Calculated properties

Within r2SCAN+rVV10 with HSE06 band edges, I4/mmm In(101) on I-42d ZnSnP2(101) (remark: this method failed a lab check: a barrier's change between two metals on one substrate) is found to have a Φ_Bn of 0.90 eV and a Φ_Bp of 0.82 eV.
monolayer phosphorene on MoSi2(110) was studied in r2SCAN+rVV10 with HSE06 band edges (remark: this method failed a lab check: a barrier's change between two contacts, against spectra), where its Φ_Bn equals 0.524 eV and its Φ_Bp equals 0.994 eV.
Within r2SCAN with hybrid band edges, an a-Al0.9Si0.1O1.33N0.15/GaN gate stack (remark: a learned potential made the glass; this method failed a lab check: barrier for electrons) is found to have a ΔE_c (insulator relative to the semiconductor) of 2.549 eV.
Within r2SCAN+rVV10 with HSE06 band edges, the rutile-structured ZnF2(110)–Ag(111) interface is found to have a Φ_Bn of 1.17 eV.
Within r2SCAN with HSE06 band edges, TaV2 in contact with GaN(0001) (remark: this method failed its lab check) is found to have a Φ_Bn of 0.05 eV and a Φ_Bp of 3.10 eV.
Within r2SCAN with HSE06 band edges, TiSb on 4H-SiC(0001) (remark: this method failed its lab check) is found to have a Φ_Bn of 1.01 eV and a Φ_Bp of 2.13 eV.
Within r2SCAN with HSE06 band edges, VAu2 on 4H-SiC(0001) (remark: this method failed its lab check) is found to have a Φ_Bn of 1.68 eV and a Φ_Bp of 1.45 eV.
Within r2SCAN+rVV10 with HSE06 band edges, K(110) [Im-3m]/LaLuO3(001) [Pnma] (remark: this method failed a lab check: a barrier's change between two metals on one substrate) is found to have a Φ_Bn of 2.65 eV and a Φ_Bp of 3.91 eV.